First-principles data

compound; case; method; remark; reaction energy (from the separated reactants to the separated products) [eV]; reaction energy (from the separated reactants to the adsorbed products, before desorption) [eV]; desorption energy of the gaseous product [eV]
LaF3(0001); ligand transfer F* + SiF2Cl2 → Cl* + SiF3Cl, which hands Cl to a top La atom (originally bonded to 9 F), 1.33 nm^2 surface supercell; ωB97M-V//r2SCAN+rVV10; "not checked against measurements; other bonds change too"; -0.76; -1.29; 0.53